Calculated properties

compound & space group & system & theory & remark & result \\
\hline
Si2N2O & Cmc21 & B on Si's site next to P on Si's site, charge +1, spin 1/2, about C1 symmetry, nucleus: Si with 1 O at 1.61 Å and 3 N at 1.70 to 1.82 Å, 1.82 Å from the atom with the most spin & PBEsol on HSE06 geometries & not fully relaxed & Voronoi spin population of the atom -0.003 electrons \\
3C-SiC & F-43m & Al on Si's site next to a vacancy of C, 3C polytype, charge 0, spin 1/2, about Cs symmetry, nucleus: Si with 3 C at 1.87 to 1.90 Å, with the most spin & r²SCAN on HSE06 geometries & - & Voronoi spin population of the atom 0.350 electrons \\
β-Si3N4 & P63/m & interstitial Rh, charge -2, spin 1/2, about C3h symmetry, nucleus: Si with 4 N at 1.77 to 1.85 Å and 1 Rh at 2.47 Å, 2.47 Å from the atom with the most spin, mean of 3 alike & HSE & this charge is never the stable one & Voronoi spin population of the atom 0.061 electrons; s contribution to the site's PAW-sphere spin magnetisation 0.004 electrons; PAW-sphere p spin population of the atom 0.016 electrons; integrated d spin density inside the atomic PAW sphere 0.010 electrons \\
monoclinic zirconia & P2$_{1}$/c & gold-on-zirconium substitution, charge -2, spin 1/2, about C1 symmetry, nucleus: Zr with 7 O at 2.07 to 2.30 Å, 3.05 Å from the atom with the most spin & r²SCAN on HSE06 geometries & - & Voronoi spin population of the atom 0.000 electrons \\
HfO2 & Pca21 & W on Hf's site, charge -2, spin 1, about C1 symmetry, nucleus: Hf with 7 O at 2.05 to 2.24 Å, 3.39 Å from the atom with the most spin & DD-PBE0 on HSE06 geometries & this charge is never the stable one; the electron may be partly the host's own & Voronoi spin population of the atom 0.006 electrons \\
gallium arsenide & - & carbon-on-arsenic substitution adjacent to a gallium antisite on the arsenic site, charge 0, spin 1/2, about Cs symmetry, nucleus: As with 4 Ga at 2.45 to 2.47 Å, 4.02 Å from the atom with the most spin, mean of 2 alike & r²SCAN on HSE06 geometries & probably depends on the cell's size & Voronoi spin population of the atom 0.061 electrons \\
germanium & - & copper at a substitutional site, at the measured lattice, charge -2, spin 1/2, about Cs symmetry, nucleus: Ge with 4 Ge at 2.45 to 2.46 Å, 4.1 Å from the atom with the most spin, mean of 2 alike & HSE & probably depends on the cell's size; sensitive to the k-mesh & Voronoi spin population of the atom 0.030 electrons; s contribution to the site's PAW-sphere spin magnetisation 0.002 electrons; PAW-sphere p spin population of the atom 0.018 electrons; integrated d spin density inside the atomic PAW sphere 0.001 electrons \\
cubic yttrium oxide & Ia-3 & aluminum-on-yttrium substitution adjacent to a zirconium-on-yttrium substitution, charge 0, spin 1/2, on the Y site with 6 O at a mean 2.28 Å and the Y site with 6 O at a mean 2.28 Å, about C1 symmetry, nucleus: Y with 6 O at 2.24 to 2.42 Å, with the most spin & HSE & - & Voronoi spin population of the atom 0.199 electrons; s contribution to the site's PAW-sphere spin magnetisation 0.011 electrons; PAW-sphere p spin population of the atom 0.033 electrons; integrated d spin density inside the atomic PAW sphere 0.082 electrons; atomic f spin population ρ$_{f}$ (PAW sphere) 0.004 electrons \\
hexagonal lanthanum oxide & P-3m1 & nitrogen-on-oxygen substitution adjacent to a missing oxygen atom, charge 0, spin 1/2, on the O site with 6 La at a mean 2.73 Å and the O site with 4 La at a mean 2.39 Å, about Cs symmetry, nucleus: La with 7 O at 2.35 to 2.75 Å, 3.82 Å from the atom with the most spin, mean of 2 alike & PBEsol on HSE06 geometries & - & Voronoi spin population of the atom 0.001 electrons \\
aluminum nitride & - & silicon-on-aluminum substitution adjacent to a nitrogen self-interstitial, charge -1, spin 1/2, about C1 symmetry, nucleus: Si with 4 N at 1.71 to 1.85 Å, part of the defect and with the most spin & HSE & this charge is never the stable one & Voronoi spin population of the atom 0.318 electrons; s contribution to the site's PAW-sphere spin magnetisation 0.036 electrons; PAW-sphere p spin population of the atom 0.072 electrons; integrated d spin density inside the atomic PAW sphere 0.035 electrons \\
silicon & - & platinum at a substitutional site adjacent to sulfur at a substitutional site, charge 0, spin 1, about C3v symmetry, nucleus: Si with 4 Si at 2.35 to 2.36 Å, 5.81 Å from the atom with the most spin, mean of 3 alike & HSE & the ground state is unsure; sensitive to the k-mesh & Voronoi spin population of the atom 0.008 electrons; s contribution to the site's PAW-sphere spin magnetisation 0.001 electrons; PAW-sphere p spin population of the atom 0.003 electrons \\
rutile (titanium dioxide) & - & palladium-on-titanium substitution, charge +1, spin 1/2, about C1 symmetry, nucleus: Ti with 6 O at 1.89 to 2.04 Å, 4.57 Å from the atom with the most spin & PBEsol on HSE06 geometries & a lower, rearranged state exists & Voronoi spin population of the atom -0.002 electrons \\
zircon-type hafnium silicate & - & fluorine-on-oxygen substitution adjacent to a missing oxygen atom, charge 0, spin 1/2, about Cs symmetry, nucleus: Si with 2 O at 1.69 Å, with the most spin & r²SCAN on HSE06 geometries & this charge is never the stable one & Voronoi spin population of the atom 0.404 electrons \\
alpha-alumina & R-3c & iridium-on-aluminum substitution, charge -2, spin 1, about C3 symmetry, nucleus: Ir with 6 O at 2.13 to 2.32 Å, part of the defect and with the most spin & PBEsol on HSE06 geometries & this charge is never the stable one & Voronoi spin population of the atom 1.447 electrons \\
low quartz (silica) & - & sulfur-on-oxygen substitution adjacent to a zirconium-on-silicon substitution, charge -1, spin 1/2, about C1 symmetry, nucleus: Zr with 3 O at 1.97 to 2.00 Å and 1 S at 2.47 Å, part of the defect and with the most spin & DD-PBE0 on HSE06 geometries & - & Voronoi spin population of the atom 0.675 electrons \\
cubic diamond (carbon) & - & magnesium at a substitutional site adjacent to an interstitial hydrogen atom, charge 0, spin 1/2, about Cs symmetry, nucleus: C with 4 C at 1.50 to 1.55 Å, 2.33 Å from the atom with the most spin, mean of 2 alike & r²SCAN on HSE06 geometries & - & Voronoi spin population of the atom 0.020 electrons \\